With DFT-LDA, we obtain for wurtzite GeC (under biaxial strain of -0.75% in the (0001) plane) a calculated smallest direct gap of 3.284 eV.
Calculations on Ag2 Ba1 S1 Se3 Ti1 (Cm) with DFT (PBEsol) yield an electron effective mass m* of 0.58 mₑ.